First-principles data

| crystal | symmetry | system | theory | remark | average electron effective mass [m₀] | measured |
|---|---|---|---|---|---|---|
| C4H12F4O2Se2Pb2 | P-1 | at p = 4.5 GPa | HSE06 | doubtful | 0.84 | - |
| N8Si5Sn | F-43m | - | PBEsol | - | 0.47 | - |
| monoclinic gallium sesquisulfide | Cc | biaxially strained by +1.2% in the (001) plane | PBEsol | - | 0.23 | - |
| YbNbO4 | I41/amd | - | PBEsol | - | 0.99 | - |
| Hg4Mg2PbSe7 | R3m | - | TASK | - | 0.11 | - |
| C8H12S4 | P-1 | - | r²SCAN+D4 | doubtful | 2.59 | - |
| Li2S4SnZn | P-42c | - | r2SCAN | - | 0.37 | - |
| CdTaNO2 | P4mm | - | TASK | - | 0.34 | - |
| thiocarbamide (CH4N2S) | P21/c | - | r²SCAN+D3(BJ) | - | 1.06 | - |
| Mg2GaSbN4 | Pmc21 | - | BEEF-vdW | - | 0.15 | - |
| CsAgS3 | C2/c | -1% biaxial strain in the (001) plane | r2SCAN | - | 0.50 | - |
| α-N | Pa-3 | -3.6% uniaxial strain along [110] | HSE06+D3(BJ) | - | 1.49 | - |
| potassium bisulfide (KHS) | Pmm2 | - | r²SCAN+D3(BJ) | - | 0.48 | - |
| AmCl2 | P21/c | - | EV93 | - | 0.91 | - |
| wurtzite CdS | P63mc | +2% biaxial strain in the (10-10) plane, other dimensions held | PBEsol | - | 0.11 | unstrained CdS (hexagonal, P63mc): electron mass = 0.21 m_e |
| NaYO2 | R-3m | - | MVS | - | 0.90 | - |